Calculated properties

DFT-HSE06 gives Ni₃Ag₆In₂ [C2/m] a theoretical band gap Eg of 0.0 eV.
PBEsol+DMFT gives RuCo₄NiIn₂ [R-3m] a theoretical band gap Eg of 0.0 eV.